NaAlH4 (I41/a), (114) surface; DFT-r2SCAN; surface energy 0.25 J/m²
TiFe4ZnSi2(113) surface (P4/mmm); DFT-r2SCAN; surface energy 2.11 J/m²
MoSi(110) surface (P2_13); DFT-r2SCAN; E_vac − EF 4.85 eV
GaHfSbO6 (Pna2_1), without spin polarization; r²SCAN+rVV10; mean atomic volume 10.7 Å³ per atom
NaCdBi (P63mc); r²SCAN+rVV10; compression modulus 37 GPa
LaSc3InN5 (Cm); DFT-r2SCAN; net spin moment 0.00 μB/atom
BaFe2TiO6 (Cm); r²SCAN+U (remark: the magnetic order is undecided); max. atomic moment 3.93 μB; spontaneous magnetization 0.12 T; energy of the lowest non-ferromagnetic order relative to the ferromagnetic state -179 meV per magnetic atom
RbMnAs (P4/nmm); r²SCAN+rVV10; E_f -0.66 eV per atom
Au2GeSiP2 (P1); r²SCAN+rVV10; net spin moment 0.00 μB/atom
K2SiP2 (Ibam); DFT-r2SCAN; calculated electronic band gap 1.52 eV
iron ditelluride (Pa-3); r²SCAN+rVV10; net spin moment 0.00 μB/atom
NaBi2VO6 (Cc); r²SCAN+rVV10; density ρ 6.54 g/cm^3; E_hull (compound itself excluded from the hull) 27 meV/atom; cohesive energy of the solid 4.76 eV per atom
Nb3Fe10Ga7 (Immm); DFT-r2SCAN; max. atomic moment 2.39 μB; spontaneous magnetization 0.00 T; Fermi-level spin polarization magnitude 0.00 %; energy of the lowest non-ferromagnetic order relative to the ferromagnetic state -99 meV per magnetic atom
Y8Si (C2/m); DFT-r2SCAN; max. atomic moment 0.33 μB
PtGa2Sn2 (C2/c), without spin polarization; DFT-r2SCAN; density ρ 9.03 g/cm^3; cohesive energy of the solid 3.84 eV per atom; electronic DOS g(EF) 0.353 per eV per atom
rutile NbO2 (P42/mnm); DFT-r2SCAN; compression modulus 254 GPa [expt.: NbO2 (tetragonal, I41/a): bulk modulus = 234.55 GPa (298 K, isothermal, Hill average from single-crystal constants, ultrasonic pulse)]
KYS2 (I4_1/amd); DFT-r2SCAN; density ρ 3.16 g/cm^3; E_hull (compound itself excluded from the hull) 161 meV/atom; cohesive energy of the solid 4.75 eV per atom
Fe2Ni5Cu (P4/mmm); DFT-r2SCAN; net spin moment 1.21 μB/atom
K6OSe2(130) surface (Cmce); DFT-r2SCAN; surface energy 0.26 J/m²
B2O2S (I4_1); DFT-r2SCAN; net spin moment 0.00 μB/atom
Sc7N (P6_3/mmc); DFT-r2SCAN (remark: the magnetic order is undecided); net spin moment 0.00 μB/atom
Ru3O8 (P2_1/c); DFT-r2SCAN; calculated electronic band gap 0.00 eV
Eu2MoO4 (Pbca); r²SCAN+U; E_f -2.85 eV per atom
SrMn7O8 (P3m1); r²SCAN+U; density ρ 4.42 g/cm^3; E_hull (compound itself excluded from the hull) 47 meV/atom